We ran r2SCAN+rVV10 on GdPoI (Pmmn) and found that its m_h* (∥ a) is 0.27 m_e and its effective mass of holes in the b direction is 0.65 m_e. When tetragonal CaAu₂O₄ (I4₁/a) is calculated with r2SCAN meta-GGA, the m_h (∥ ab) is 5.6 m_e and the effective mass of holes in the c direction is 5.6 m_e. When monoclinic RbMgZnCl₅ (C2/c) is calculated with r2SCAN+rVV10, the effective hole mass along a direction tilted 19° from the normal to the a–b plane is 2.4 m_e, the effective mass of holes in the b direction is 7.3 m_e and the hole effective mass at 19° from the a axis is 9.5 m_e. When monoclinic TlNF (P2₁/c) is calculated with r2SCAN+rVV10, the effective mass of holes in the b direction is 1.9 m_e, the effective mass of holes in the c direction is 2.3 m_e and the m_h* normal to the bc plane is 12 m_e. We ran r2SCAN meta-GGA on PmBN2 (R-3c) and found that its m_h (∥ ab) is 1.5 m_e and its effective mass of holes in the c direction is 1.1 m_e. We ran r2SCAN meta-GGA on AgCuAlF6 (P-31c) and found that its m_h (∥ ab) is 9.1 m_e and its effective mass of holes in the c direction is 6.5 m_e. When trigonal K₃SrMn₂Cl₉ (P-3m1) is calculated with r2SCAN+U+rVV10, the m_h (∥ ab) is 5.3 m_e. When rhombohedral KNi₂S₃ (R-3m) is calculated with r2SCAN meta-GGA, the m_h (∥ ab) is 4.7 m_e and the effective mass of holes in the c direction is 8.7 m_e. When monoclinic Ca₂NbN₃ (C2/c) is calculated with r2SCAN meta-GGA, the hole band mass in a direction inclined at 20° to [001] is 0.30 m_e, the effective mass of holes in the b direction is 1.3 m_e and the effective hole mass along a direction tilted 20° from the normal to the b–c plane is 1.7 m_e. We ran r2SCAN+rVV10 on Cs3Y2USe6 (C2/m) and found that its effective mass of holes in the b direction is 12 m_e and its m_h* (∥ a) is 24 m_e. We ran r2SCAN meta-GGA on orthorhombic FeGeOS (P2₁2₁2₁) and found that its m_h* (∥ a) is 1.2 m_e, its effective mass of holes in the c direction is 1.7 m_e and its effective mass of holes in the b direction is 3.6 m_e. When monoclinic Na₂Sn₃Br₈ (C2/m) is calculated with r2SCAN+rVV10, the hole effective mass at 18° from the a axis is 1.2 m_e, the effective mass of holes in the b direction is 4.3 m_e and the effective hole mass along a direction tilted 18° from the normal to the a–b plane is 6.3 m_e. When K2AgH3 (Cmce) is calculated with r2SCAN meta-GGA, the m_h* (∥ a) is 0.70 m_e and the effective mass of holes in the c direction is 41 m_e. When monoclinic scandium niobate (C2/c) is calculated with r2SCAN meta-GGA, the effective hole mass along a direction tilted 16° from the normal to the b–c plane is 1.6 m_e, the hole band mass in a direction inclined at 16° to [001] is 3.1 m_e and the effective mass of holes in the b direction is 17 m_e. When BaYb2Si3O10 (P21/m) is calculated with r2SCAN meta-GGA, the hole band mass in a direction inclined at 6° to [001] is 10 m_e and the effective hole mass along a direction tilted 6° from the normal to the b–c plane is 39 m_e. We ran r2SCAN meta-GGA on monoclinic CaRhF₅ (C2/c) and found that its effective mass of holes in the c direction is 2.5 m_e, its m_h* normal to the bc plane is 21 m_e and its effective mass of holes in the b direction is 29 m_e.